Calculated properties

the surface step cyclo[CH2CH2CH2CH2CH2CH2CH2CH]* → cyclo[CH2CH2CH2CH2CH2CH2CHCH]* + H* on the Al-terminated θ-CuAl2(001) surface was studied in harmonic transition-state theory on RPBE//rev-vdW-DF2, where its lg(k_fwd/s⁻¹) at 200 °C equals 2.1, its lg(k_fwd/s⁻¹) at 300 °C equals 4.0, its lg(k_fwd/s⁻¹) at 400 °C equals 5.4 and its log10 of the backward rate constant in site⁻¹ s⁻¹ at 300 °C and unit coverages equals 5.3.

Within PBE0-D3(BJ)/SMD//B3LYP-D4 with no outer waters, the aqueous conversion of [HfCl(H2O)7]³⁺ (dodecahedral, singlet) to [HfCl(H2O)8]³⁺ (capped square antiprismatic, singlet) (balanced by liquid water) (remark: not checked against measurements) is found to have a standard-state Gibbs free energy change (25 °C) of 30.8 kJ/mol.

restructured a-SiO2 with OH groups after adsorption of 5.5 HF molecules per nm² (1.45 nm² cell) was studied in r2SCAN+rVV10 (remark: a rebuilt layer, which a real surface needn't reach; one patch of a glass that a learned potential made), where its mean Bader charge of lifted surface O bonded to 1 H from the added atoms, before modification equals -1.44 e and its average Bader atomic charge after the modification, for lifted surface O bonded to 1 of the added H equals -1.22 e.

Within rev-vdW-DF2, Au grown pseudomorphically on Ta(100) (remark: the same calculation in r2SCAN+rVV10 missed its lab check on wetting) is found to have a formation energy per atom of monolayer 1 relative to the unstrained bulk metal (negative = wetting) of -1.12 eV, a differential formation energy per atom of monolayer 2 (reference: unstrained bulk metal) of -0.21 eV, a differential formation energy per atom of monolayer 3 (reference: unstrained bulk metal) of 0.07 eV, a change in surface free energy from the first ML at 0 K, with the metal chemical potential set to the bulk metal of -1.64 J/m2, a mean adatom binding energy in the first ML, gas-phase atom reference (positive = bound) of 4.49 eV and an energy per film atom to move the first monolayer from on top of the substrate to just below its top layer of 1.86 eV.

Within RPBE//rev-vdW-DF2, the dissociation of adsorbed CH3CHOH into adsorbed CH2CHOH and H on Ni(111) is found to have an activation energy (E_a) relative to the adsorbed reactant state of 0.72 eV.

An O atom (bonded to 2 In and 2 Ga; 3.71 Å from the defect) at an O vacancy holding two H (charge +2; as one H on metal and a hydroxyl; the missing O was bonded to 3 In and 1 Zn; nearest metals In at 1.8 Å, Zn at 2.0 Å, In at 2.4 Å, In at 2.6 Å and Ga at 3.5 Å) in amorphous InGaZnO4 was studied in HSE06 on r2SCAN geometries (remark: such values missed their lab check; a learned potential made the glass; includes a lasting rearrangement of the glass), where its ¹⁷O quadrupolar coupling constant C_Q equals -2.03 MHz.

the reaction CH3CC* + O* → CH2CC* + OH* on Mo(321) was studied in harmonic transition-state theory on r2SCAN+rVV10//rev-vdW-DF2 (remark: the same calculation in rev-vdW-DF2 missed its lab check on barriers), where its log10 k_fwd (s⁻¹ per site, unit coverages) at 200 °C equals -2.8, its log10 k_fwd (s⁻¹ per site, unit coverages) at 300 °C equals -0.1, its log10 k_fwd (s⁻¹ per site, unit coverages) at 400 °C equals 1.8 and its log10 of the backward rate constant in site⁻¹ s⁻¹ at 300 °C and unit coverages equals 4.2.

Within harmonic transition-state theory on RPBE//rev-vdW-DF2, the loss of one ligand from Ru(acac)2* to give Ru(acac)* + acac* on Ru(10-11) (acac: acetylacetonate) (remark: no saddle, and the path may rise further) is found to have a lg(k_fwd/s⁻¹) at 200 °C of 5.8, a lg(k_fwd/s⁻¹) at 300 °C of 7.2 and a lg(k_fwd/s⁻¹) at 400 °C of 8.3.

the reaction C2H5* → CH3* + CH2* on Si-terminated TaSi2(10-12) was studied in harmonic transition-state theory on RPBE//rev-vdW-DF2 (remark: the surface itself rearranges), where its log10 of the backward rate constant in site⁻¹ s⁻¹ at 300 °C and unit coverages equals -1.8.

Within HSE06, interstitial-type F defect in an electrode/dielectric/electrode stack of Pt(111) and amorphous HfO2 (1.9 Å from the electrode's outer plane at interface 1, 9.9×10¹³ per cm²) (remark: one site in one model; only metastable here; run without spin; not checked against measurements) is found to have an E_f at the electrode's E_F (F2 molecule reference) of -2.27 eV.

The reaction CH3* + H* → CH4(g) (recombinative desorption) at the two atoms of the upper terrace's last dimer (Si-CH3 and Ge-H) on rebonded SB-stepped Si(001)-2×1 surface (otherwise bare) (4.73 nm² cell) was studied in HSE06-D3(BJ)//r2SCAN+rVV10 (remark: not checked against measurements; a structure isn't fully relaxed; its electronic state is in doubt; the steps were kept buckled, though a level form with spins is lower in some methods), where its pre-desorption reaction energy (to adsorbed products) equals 1.36 eV.

AlI2(ads) → AlI(ads) + I(ads) on IrAl(110) with mixed Al/Ir termination was studied in r2SCAN+rVV10//rev-vdW-DF2 (remark: the same calculation in rev-vdW-DF2 missed its lab check; DFT didn't follow the whole path), where its activation energy (E_a) relative to the adsorbed reactant state equals 0.09 eV.

Within r2SCAN ΔSCF, an O atom (bonded to 3 Al at 1.76 to 1.89 Å; 3.7 Å into the amorphous Al2O3 from the electrode's outer plane) in a stack of amorphous Al2O3 between Ru(0001) electrodes (remark: atoms' shifts narrowly missed their lab check; one small model of the interface; the stack has a lower, rebuilt form; the shift's zero is unsure by a few tenths of an eV) is found to have an O 1s core-level shift with respect to the mean binding energy in a-Al2O3 3–5.5 Å from the metal of 0.38 eV.

Within rev-vdW-DF2, a 4-atom In cluster on bare AlN(10-10) (lowest form found, unreacted with the surface) (remark: the same calculation in r2SCAN+rVV10 missed its lab check) is found to have a cluster binding energy per atom vs. separated adatoms on the surface (positive = bound) of 0.37 eV, an adatom detachment energy (one atom, final state an isolated adatom) of 0.66 eV, an E_b = (E_slab + n E_atom − E_cluster/slab)/n of 2.36 eV and a reaction energy for dissociation into adsorbed fragments of 2 and 2 atoms of 1.05 eV.

Substitutional Pd on the Si site (PdSi) in GeSi3 (P-4m2) (an ordered alloy, on the 1c site with 4 Si neighbours at a mean 2.36 Å) was studied in G0W0@r2SCAN + r2SCAN relaxation energies (remark: less sure for a partly filled d or f shell; not converged with the cell's size; not checked against measurements), where its trap level E_t − E_v (+/0) equals 0.32 eV and its trap level E_t − E_v (0/-) equals 0.72 eV.

anatase TiO2:Ge (6 Ge_Ti per 8 f.u.) (one quasi-random cell, stress-free, space group C2/m, the ideal anatase cell's axes a ≤ b) was studied in PBEsol on r2SCAN+rVV10 geometries (remark: this method missed its lab check), where its electronic dielectric constant along a equals 4.59, its electronic dielectric constant ε_∞ along b equals 4.60 and its clamped-ion dielectric constant in the c direction equals 4.64.

Within rev-vdW-DF2, the band of the scissor of SiH2 bonded to two Si (one mode per cell) at the reacting site after the step Si2H6(g) → Si2H5* + H* (at two bonded surface atoms (bare Si and bare Si)) on (110)-oriented silicon with hydrogen surface termination outside the reaction site (1.3 nm² cell) (remark: the product may have lower forms) is found to have a harmonic vibrational wavenumber ν̃ of 878 cm-1.

The reaction RuCp2 → C10H9Ru* + H* (by C-H scission, with the H going to the surface's N; RuCp2 = bis(cyclopentadienyl)ruthenium) at a full inhibitor layer of acetic acid (bound by AcOH → C2H3O2* + ½ H2; 5.6 per nm²) on pristine (100) surface of TiN (1.78 nm² cell, gas at 10 Pa) was studied in transition-state theory on optB88-vdW//r2SCAN+rVV10 (remark: not checked against measurements; a higher saddle may lie on the way; a product has no bond to the surface, and might desorb; with estimated vibrations), where its decadic logarithm of the reverse reaction rate constant, k in s⁻¹, at 250 °C equals 6.7.

the wet-chemical oxidation of the Si-C bond in a SiOCH low-k dielectric (Si(OSiH3)3-CH3 cluster) by aqueous H2O2 (3 further explicit waters, etchant at 1 mol/L, multistep oxidation) was studied in ωB97M-V/SMD//B3LYP-D4 (remark: this method missed its lab check), where its electronic energy of the entrance-channel complex relative to the separated-reactant asymptote equals -25.7 kJ/mol, its E_elec rel. to isolated reactants (TS1, Si-O formation, 2 × H transfer) equals 40.0 kJ/mol, its ΔE_el(separated reactants → intermediate adduct) equals 31.8 kJ/mol and its electronic energy of the product complex relative to the isolated reactants equals -370.2 kJ/mol.

gaseous LaCl3⁻ (doublet, anion of: lanthanum trichloride) was studied in ωB97X-D3(BJ), where its distance from the lanthanum centre to a ligand chlorine atom equals 2.670 Å and its Cl–La–Cl interatomic angle equals 116 °.

C on B's site in h-BN (P63/mmc) (at the measured lattice, charge +1, D3h symmetry, atom: the defect's C, with 3 N as neighbours) was studied in PBEsol, where its ω_E (stiffest axis, all other atoms clamped) equals 1201 cm-1.

the gas-phase dissociative ionization e⁻ + 1-C4H8 → C2H5⁺ + C2H3 + 2 e⁻ (parent molecule: 1-butene) was studied in r2SCAN-D4//ωB97X-D3(BJ), where its minimum energy thermochemically required for the reaction at 0 K equals 12.14 eV.

Within r2SCAN+rVV10, a shorted capacitor of wurtzite Al0.67Sc0.33N (0001) between Ir-ended IrAl(001) electrodes (8 cation planes thick, ordered alloy with zigzag chains of the rarer cation, CsCl-type IrAl strained to fit the film, abrupt single-domain model, planes counted from the interface that the polarization points away from) (remark: not checked against measurements; the electrode is strained by up to 5.7%) is found to have an out-of-plane polar off-centering of cations relative to anions in cation plane 7 of 0.48 Å and an out-of-plane polar off-centering of cations relative to anions in cation plane 8 of 0.52 Å.

An N atom (bonded to 2 H and N, and to Ti of the surface) of intact adsorbed N2H4 on bare C54-TiSi2(001) (coverage 0.64 per nm²) was studied in PBEsol ΔSCF on r2SCAN+rVV10 geometries (remark: its lab check passed, but had no case like this; the thin slab distorts; the surface is metastable, as it has a lower form), where its N 1s core-level binding energy relative to E_F (calibrated against one experimental peak) equals 401.07 eV.